intermediate in the aqueous cleavage of the Si-N bond of Si(OH)2-NH in the ring Si(OH)2NH(SiH2NH) (a cluster model of silicon nitride) by water, 3 further explicit waters, in pure water, associative path; at this point: adduct; B3LYP-D4/C-PCM; Si–N(leaving group) distance: 2.082 Å
asymmetric Σ75 boundary between bcc W grains with (3 4̄ 0) and (2 1̄1 10) boundary planes, misorientation 52.2°, with an interstitial C atom, site at rank 70 of 135 in descending stability according to a machine-learned interatomic potential, solute atoms per area 0.66 nm⁻²; r²SCAN; shortest carbon-tungsten distance: 2.01 Å; Bader charge on the carbon solute: -1.71 e; C solute Voronoi volume: 10.0 Å^3
cleavage of the Si–H bond in the SiGe cluster model Si(GeH₃)(SiH₃)(OH)–H by HF in aqueous solution, 3 extra explicit H2O, [etchant] = 1 M, associative pathway; ωB97M-V/SMD//B3LYP-D4 (remark: this method missed its lab check); overall free-energy barrier ΔG‡ (25 °C, largest climb from the reactants or any earlier minimum): 68.0 kJ/mol; base-10 logarithm of the per-bond Eyring rate in s⁻¹ at 25 °C and an etchant concentration of 1 mol L⁻¹: 0.9; log_10 of the per-bond second-order Eyring rate constant (M⁻¹ s⁻¹) at 25 °C in the dilute limit: 0.9
ruthenium (P6₃/mmc, No. 194), boron interstitial migration, along [001], the fastest diffusion direction, p(B₂H₆) = p(H₂) = 1 bar, assuming a dilute solution and no compound formation; r2SCAN + harmonic transition-state theory (remark: this method missed its lab check on diffusivities); log₁₀ of the permeability Φ (atoms m⁻¹ s⁻¹) at 100 °C: -8.1